Simulation summary

ZrCl4/H(1 ML, fcc)/Ru(0001), undissociated, 0.99 molecules/nm² by r2SCAN+rVV10 -> shortest nonbonded distance from adsorbate Cl to surface Ru 3.90 Å, largest change in Zr-Cl bond length on adsorption 0.004 Å